Computed values

| Crystal | Symmetry | Method | Remark | Magnetic moment [μ_B/atom] |
|---|---|---|---|---|
| SmTc2Si2 | I4/mmm | r2SCAN | 4f moments left out; the magnetic order is undecided | 0.2 |
| Pr4Ni25 | No. 191 | r2SCAN | 4f moments left out | 0.4 |
| Ni6ZnGa5 | No. 164 | r2SCAN | - | 0.0 |
| Sc2GeO5 | C2/c | HSE06 | - | 0.0 |
| Lu2MgHfO6 | No. 14 | r2SCAN | - | 0.0 |
| SrZn7Ge8As16 | No. 81 | HSE06 | - | 0.0 |
| Y3Pt5Se | No. 139 | r2SCAN | - | 0.0 |
| Ga20Nb4SiO40 | No. 12 | r2SCAN | - | 0.0 |
| Th5Bi3 | No. 193 | r2SCAN+rVV10 | the magnetic order is undecided | 0.2 |
| Ruddlesden-Popper Sr2ZrO4 | No. 139 | r2SCAN | - | 0.0 |
| NaPdIn2 | Fm-3m | r2SCAN | - | 0.0 |
| WRu | No. 164 | r2SCAN | - | 0.0 |
| RbCa3FeTa3O13 | No. 4 | r2SCAN | - | 0.0 |
| ReTc3O | No. 164 | r2SCAN | - | 0.0 |
| TiV2Tc2 | I4/mmm | r2SCAN | - | 0.0 |
| Ta3W4C3 | No. 164 | r2SCAN | - | 0.0 |
| Y8ThC2N4F6 | No. 12 | r2SCAN | - | 0.0 |
| CaBi2O4 | No. 15 | HSE06 | - | 0.0 |
| SrGdAlO4 | No. 63 | r2SCAN | - | 0.0 |
| GeIr2O6 | P42/mnm | r2SCAN | - | 0.0 |
| Hf9AlSi4 | No. 140 | r2SCAN | - | 0.0 |
| NiCu2Au13 | No. 139 | r2SCAN | the magnetic order is undecided | 0.0 |
| Bi2Te3 | No. 12 | r2SCAN+D4 | - | 0.0 |
| Mo3Ir3Ga | No. 176 | r2SCAN+rVV10 | - | 0.0 |